Simulation summary

| compound | symmetry | case | functional | remark | isotropic ¹¹⁵In hyperfine coupling a [MHz] | axial ¹¹⁵In hyperfine coupling b (A∥ = a + 2b) [MHz] |
|---|---|---|---|---|---|---|
| bixbyite In2O3 | Ia-3, cubic | Li-on-In substitution, charge -1, spin 1/2, on the In site with 6 O at a mean 2.19 Å, about C1 symmetry, nucleus: In with 6 O at 2.13 to 2.26 Å, 2.26 Å from the atom with the most spin | DD-PBE0 on HSE06 geometries | this charge is never the stable one; the isotropic part lacks core polarization | -66.9 | -2.38 |
| InGaZnO4 | P2/m | Al on Zn's site next to a vacancy of In, Ga and Zn ordered in rows, charge -1, spin 1/2, on the In site with 6 O at a mean 2.19 Å, about Cs symmetry, nucleus: In with 6 O at 2.15 to 2.22 Å, 3.83 Å from the atom with the most spin | DD-PBE0 on HSE06 geometries | the isotropic part lacks core polarization | -2.26 | 0.39 |